## AgCl6CsSi (P-1)
r²SCAN results
E_form: -1.4 eV per atom

## Na3O3Sc (C2/m)
r²SCAN results
ρ_calc: 2.58 g/cc
atomisation energy per atom: 4.47 eV per atom

## CdF4Fe (I41/amd)
r²SCAN results
average volume per atom: 12 Å3/atom

## Ac3BiFe4O12 (Pm)
r2SCAN+U results
average volume per atom: 13 Å3/atom

## ordered Cs0.5Rb0.5Te (Pmc21)
r2SCAN+rVV10 results
magnetic moment per atom: 0.0 μB/atom

## Na3O4V (Pmn21), spin-unpolarized
r2SCAN+U results
ρ_calc: 2.60 g/cc
experiment: Na3O4V (cubic): density 2.722 g/cm³

## GaCrO3 (Pnma)
r2SCAN+U results
average volume per atom: 10 Å3/atom

## AuI5Mo3Se (P-1), spin-unpolarized
r²SCAN results
average volume per atom: 37 Å3/atom

## isoferroplatinum (FePt3)
PBE results
magnetic moment per atom: 0.0 μB/atom
experiment: FePt3 (disordered fcc, Fm-3m): saturation moment per atom 1 μB (disordered by cold working, low temperature)

## KMgP (P4/nmm)
DD-RSH-CAM results
calculated smallest vertical gap relative to the band gap Eg, both from DD-RSH-CAM: 0.04 eV

## BiCsInSb (C2/m)
HSE06 results
calculated band gap: 0.8 eV

## Os2HfSn (Fm-3m)
r²SCAN results
average volume per atom: 17 Å3/atom

## Br2Mn (P-31m)
r2SCAN+rVV10 results
E_form: -1.2 eV per atom
experiment: Br2Mn (trigonal, P-3m1): formation enthalpy -1.31 eV/atom (298 K)

## AlLiO4Si (Imma)
r²SCAN results
ρ_calc: 3.59 g/cc
formation energy with respect to competing phases: 92 meV per atom
atomisation energy per atom: 5.98 eV per atom
experiment: AlLiO4Si (α-eucryptite): density 2.67 g/cm³

## N2SeU2 (I4/mmm)
r²SCAN results
E_form: -1.8 eV per atom

## SSm2Te2 (Ibam)
PBE results
average volume per atom: 31 Å3/atom

## KNaSO4 (P3m1)
r²SCAN results
E_form: -2.0 eV per atom

## CoMn2O4 (I41/a)
r2SCAN+U results
ρ_calc: 5.12 g/cc
formation energy with respect to competing phases: 12 meV per atom

## Li2O4W-IV (C2/c)
HSE06 results
magnetic moment per atom: 0.0 μB/atom

## CsGeIBr2 (P4mm)
r2SCAN+rVV10 results
E_form: -1.1 eV per atom

## Al2Cl7Cu (C2)
r2SCAN+rVV10 results
E_form: -1.6 eV per atom

## AlN4NbZn2 (I-4)
r2SCANh results
calculated Eg (direct): 4.19 eV
ρ_calc: 5.34 g/cc

## Bi2CoMnO6 (R3)
HSE06 results
largest atomic magnetic moment: 2.70 μB
saturation magnetisation μ_0M_s: 0.58 T
magnetic energy difference ΔE = E_other − EFM (lowest-energy other order): 6 meV per magnetic atom

## (C4H8O2)(I2) (C2/m)
r2SCAN+D4 results
calculated Eg (direct): 2.55 eV

## beta-CuGaO2
r²SCAN results
ρ_calc: 5.76 g/cc
formation energy with respect to competing phases: 174 meV per atom
atomisation energy per atom: 4.44 eV per atom
experiment: CuGaO2 (R-3m): density 6.034 g/cm³ (X-ray)

## Be6N9Nb2V (P1)
r²SCAN results
average volume per atom: 9 Å3/atom

## HfCo3 (P-4m2)
r²SCAN results
E_form: -0.2 eV per atom

## BaCo3O4 (Pmm2)
r2SCAN+U results
E_form: -1.6 eV per atom

## Ga2Ru (P6222), spin-unpolarized
r²SCAN results
ρ_calc: 9.50 g/cc
atomisation energy per atom: 4.40 eV per atom
electronic density of states at the Fermi level N(EF): 0.005 per eV per atom

## BiNaO2 (C2/c)
r²SCAN results
optical dielectric constant calculated with r2SCAN: 4.66

## F6HfIn2 (P-3m1)
PBE results
ρ_calc: 3.88 g/cc
formation energy with respect to competing phases: -55 meV per atom
atomisation energy per atom: 4.87 eV per atom

## TiMnGe (P-62m), double counting: fixed, kelvin: 600
PBEsol+DMFT at 600 K with a fixed double counting, paramagnetic results
paramagnetic DMFT band gap: 0.0 eV
DMFT persistent local moment: 2.1 μB
instantaneous local moment (DFT+DMFT): 2.77 μB